crystal  space group  system  method  remark  result
trigonal Pt7Ni2(11-20)  P-31m  t_film = 4.7 Å  HSE06 hybrid DFT  doubtful: it includes the strain energy of another functional's geometry  E_surf 2.03 J/m^2
Sr8AsP5  I-4  -  HSE06 hybrid DFT  -  ΔE_f -1.10 eV per atom
tetragonal Co5PdCu2O2  I4/mmm  -  r2SCAN-L  -  density of states N(E) averaged over approximately E_F ± 0.4 eV 1.039 states/eV per atom; spin polarization near the Fermi level -64.06 %; highest spin magnetic moment among all atomic sites 1.319 μB
tetragonal IrNi3CuAl5(110)  P4mm  t_film = 8.2 Å  DFT (PBEsol)  -  E_surf 1.74 J/m^2
Hf2TiO6  P42/mnm  -  MACE-MPA-0 (machine-learned potential)  -  G_H 99.32 GPa; isotropic Young's modulus in the Voigt–Reuss–Hill (VRH) scheme 256.7 GPa; stiffness matrix element C11 256.5 GPa; stiffness matrix element C12 173.9 GPa; stiffness matrix element C13 144.9 GPa; stiffness matrix element C33 450.1 GPa
rhombohedral ordered Sn0.25Ge0.75  R3m  P on the Ge site (P(Ge)) (next to 4 Ge), P doping level: 4.76%  DFT-LDA  -  density of states N(E) averaged over approximately E_F ± 0.4 eV 0.158 states/eV per atom
Nb2Pd  I4/mcm  (101) surface, 4.0 Å film  r2SCAN meta-GGA  -  electron work function 4.00 eV
SrHfPd2  P4/mmm  (110) surface, 9.6 Å film  HSE06 hybrid DFT  -  density of states N(E) averaged over approximately E_F ± 0.2 eV 0.485 states/eV per atom
orthorhombic Mg2HgS3(010)  Fdd2  t_film = 6.1 Å  HSE12  -  EA 3.26 eV
orthorhombic Ta2WGe6(001)  C222  t_film = 13.4 Å  rev-vdW-DF2  doubtful: it includes the strain energy of another functional's geometry  E_surf 1.63 J/m^2
rhombohedral Mo2Ru4CuAl(11-20)  R-3m  t_film = 8.5 Å  HSE06 hybrid DFT  doubtful: it includes the strain energy of another functional's geometry  E_surf 2.96 J/m^2
monoclinic Zr2TaS6  C2/m  2D sheet, N = 2 layers  TM  -  electron work function 5.27 eV
monoclinic Zr4Pt4SnGeSi2  Pm  -  r2SCAN0  -  average volume per atom 19.5 Å³/atom
orthorhombic ordered Sc0.5In0.5N  Pmc21  -  PET-OMAD-S (machine-learned potential)  -  average volume per atom 14.8 Å³/atom
ZrCuGeAs  P4/nmm  (100) surface, 7.4 Å film  DFT (PBEsol)  -  electron work function 4.58 eV
rhombohedral BaPd2Au(11-20)  R-3m  t_film = 11.6 Å  DFT-LDA  -  E_surf 1.25 J/m^2